DFT results

Within r2SCAN, the (10-11) coherent twin boundary in Zr (#194) (remark: rough) is found to have a dilatation normal to the fault plane of 0.07 Å.

Within HSE06 on r²SCAN geometries, a Ga atom (bonded to 5 O; 3.36 Å from the defect) at interstitial H (charge -1; as H on metal; nearest metals In at 1.8 Å, In at 1.8 Å, Ga at 2.7 Å, Ga at 3.1 Å and In at 3.2 Å) in non-crystalline InGaZnO4 (remark: such values missed their lab check; a learned potential made the glass; usually not the lowest form at this charge) is found to have a ⁷¹Ga NMR quadrupolar coupling parameter C_Q of 20.2 MHz.

Within rev-vdW-DF2, CCHCO* → CHC* + CO* on Mo(110) (remark: this method missed its lab check) is found to have an energy barrier for the surface reaction from the adsorbed initial state of 0.73 eV.

As on Si's site next to interstitial O in alpha-quartz SiO2 (P3221) (charge -1, C1 symmetry, atom: the defect's O, with 1 Si and 1 As as neighbours) was studied in HSE06 at r²SCAN's lattice, where its highest single-atom vibrational wavenumber in a 72-site cell with one k-point and all other atoms frozen equals 731 cm^-1.